First-principles data

At the r2SCAN meta-GGA level, substitutional Ge on the Ga site at the TiN(111)/GaN(10-10) interface (areal density 3.03 × 10¹⁴ cm⁻²) (remark: a nearly equal site gives another shift; the reference site may not be converged; a lone dopant may differ; an idealized interface; this method failed its lab check on Si and Ge) shows a segregation energy (from the interior of GaN) of -1.82 eV. According to r2SCAN meta-GGA, F as an interstitial at the interface of PtSi(110) on Si(111) (1.3×10¹⁴ per cm²) (remark: another sort of site lies lower; a nearly equal site gives another shift; an idealized interface; this method failed its lab check) has a segregation energy (from the interior of Si) of -1.72 eV, a segregation energy (from the interior of PtSi) of -2.68 eV, a partition energy (inside PtSi less inside Si) of 0.96 eV and a shift of the electron barrier (doped less clean) of 0.02 eV. At the r2SCAN meta-GGA level, P in place of Si at the interface of SiO2 on Si(111), graded model (1.95×10¹⁴ per cm²) (remark: a nearly equal site gives another shift; an idealized interface; this method failed its lab check) shows a segregation energy (from the interior of Si) of -0.08 eV. According to r2SCAN meta-GGA, Mg in place of Ge or Si at the interface of Si0.75Ge0.25 on Si(110) (1.19×10¹⁴ per cm²) (remark: another sort of site lies lower; the alloy is an ordered stand-in) has a segregation energy (from the interior of Si) of -0.20 eV, a segregation energy (from the interior of Si0.75Ge0.25) of 0.04 eV and a partition energy (inside Si0.75Ge0.25 less inside Si) of -0.24 eV. At the r2SCAN meta-GGA level, substitutional Hf at the SiO2/Si(001) interface, Si site, abrupt interface model (areal density 1.69 × 10¹⁴ cm⁻²) (remark: an idealized interface; this method failed its lab check) shows a segregation energy (from the interior of Si) of -3.91 eV and a potential step from the dopant (rise of SiO2's bands against Si's) of -0.37 eV. According to HSE06 hybrid DFT, Ge_Ga at the Pt(110)/β-Ga2O3(100) interface (areal density 1.89 × 10¹⁴ cm⁻²) (remark: a lone dopant may differ; an idealized interface; the same calculation in r2SCAN failed its lab check on Si and Ge) has a segregation energy (from the interior of β-Ga2O3) of -1.25 eV and a shift of the electron barrier (doped less clean) of -0.29 eV. At the r2SCAN meta-GGA level, fluorine at an interfacial interstitial position in the Er3Si5(0001)/Si(111) contact (areal density 0.65 × 10¹⁴ cm⁻²) (remark: an idealized interface; this method failed its lab check) shows a segregation energy (from the interior of Si) of -3.61 eV, a segregation energy (from the interior of Er3Si5) of -1.03 eV and a shift of the electron barrier (doped less clean) of 0.00 eV. According to r2SCAN meta-GGA, Si(111)/PtSi(110) heterointerface with B atoms occupying Si sites (areal density 1.3 × 10¹⁴ cm⁻²) (remark: an idealized interface; this method failed its lab check) has a segregation energy (from the interior of Si) of -0.81 eV, a segregation energy (from the interior of PtSi) of -1.11 eV, a partition energy (inside PtSi less inside Si) of 0.30 eV and a shift of the electron barrier (doped less clean) of 0.33 eV. At the HSE06 hybrid DFT level, F as an interstitial at the interface of C49-TiSi2(010) on Si0.5Ge0.5(001) (1.62×10¹⁴ per cm²) (remark: another sort of site lies lower; an idealized interface; the same calculation in r2SCAN failed its lab check) shows a segregation energy (from the interior of Si0.5Ge0.5) of -1.82 eV, a segregation energy (from the interior of C49-TiSi2) of -3.62 eV, a partition energy (inside C49-TiSi2 less inside Si0.5Ge0.5) of 1.79 eV and a shift of the electron barrier (doped less clean) of -0.02 eV. At the HSE06 hybrid DFT level, bismuth replacing silicon at the interface between PtSi(001) and Si(001) (areal density 0.84 × 10¹⁴ cm⁻²) (remark: the reference site may not be converged; an idealized interface; the same calculation in r2SCAN failed its lab check) shows a segregation energy (from the interior of Si) of -1.38 eV, a segregation energy (from the interior of PtSi) of -2.23 eV and a partition energy (inside PtSi less inside Si) of 0.85 eV. According to r2SCAN meta-GGA, the Ge/Si(110) heterojunction with C on an interfacial Ge or Si site (areal density 0.8 × 10¹⁴ cm⁻²) has a segregation energy (from the interior of Si) of -0.08 eV, a segregation energy (from the interior of Ge) of -0.31 eV and a shift of the band offsets (Ge less Si) of 0.00 eV. At the r2SCAN meta-GGA level, interfacial B occupying Al or Ga lattice sites in the Al0.25Ga0.75As/GaAs(001) heterostructure (areal density 0.78 × 10¹⁴ cm⁻²) shows a segregation energy (from the interior of GaAs) of -0.01 eV, a segregation energy (from the interior of Al0.25Ga0.75As) of 0.00 eV and a shift of the band offsets (Al0.25Ga0.75As less GaAs) of 0.00 eV.